Simulation summary

HSE06@PBE predicts that the (001) surface of rock-salt ZnO [Fm-3m] (10.8 Å film) has a calculated smallest valence-to-conduction band gap at the same k-point of 3.405 eV. In experiments on bulk ZnO (P63mc), the band gap is 3.2 eV (300 K). DFT-LDA gives GaAlAs2 [Cm] a calculated smallest valence-to-conduction band gap at the same k-point of 0.809 eV. HSE06@PBE gives a Na2S(0 0 1) slab [No. 62] (12.5 Å slab) a calculated smallest valence-to-conduction band gap at the same k-point of 2.880 eV. HSE06@PBE predicts that B2O3 [No. 167] has a calculated smallest valence-to-conduction band gap at the same k-point of 6.901 eV. HSE06 hybrid DFT predicts that a (110) surface slab of Ba2YNbO6 (~9 Å thick) has a calculated smallest valence-to-conduction band gap at the same k-point of 3.553 eV. HSE06@PBE predicts that a Sr2CaF6(11-20) slab [No. 164] (7.9 Å slab) has a calculated smallest valence-to-conduction band gap at the same k-point of 7.611 eV. HSE06@PBE predicts that a Na4ZnCdS4(0 0 1) slab [No. 23] (10.9 Å slab) has a calculated smallest valence-to-conduction band gap at the same k-point of 3.141 eV. HSE06@PBE predicts that the (11-20) surface of SrCaBr4 [R-3m] (5.2 Å film) has a calculated smallest valence-to-conduction band gap at the same k-point of 4.997 eV. HSE06 hybrid DFT gives the (010) surface of InAlO3 [Cc] (9.1 Å film) a calculated smallest valence-to-conduction band gap at the same k-point of 3.683 eV. HSEsol gives Bi3SbTe6 [No. 8] a calculated smallest valence-to-conduction band gap at the same k-point of 0.395 eV. GLLB-SC predicts that a Cd2ZnTe3(0 1 0) slab [No. 44] (6.7 Å slab) has a calculated smallest valence-to-conduction band gap at the same k-point of 2.681 eV. DFT (PBE) predicts that the (11-20) surface of Ca2Zn2S3Se [P3m1] (4.2 Å film) has a calculated smallest valence-to-conduction band gap at the same k-point of 2.676 eV. HSE06@PBE gives a Ga2AlPAs2(1 0 0) slab [No. 119] (7.9 Å slab) a calculated smallest valence-to-conduction band gap at the same k-point of 2.272 eV. HSE06@PBE predicts that a (110) surface slab of InSb (~12 Å thick) has a calculated smallest valence-to-conduction band gap at the same k-point of 1.115 eV. PBE+D3(BJ) predicts that a two-dimensional structure of BiSb3S3Te3 [No. 8] (1L) has a calculated smallest valence-to-conduction band gap at the same k-point of 1.081 eV. HSE06@PBE predicts that a two-dimensional structure of CdZnCl4 [No. 12] (1L) has a calculated smallest valence-to-conduction band gap at the same k-point of 5.468 eV.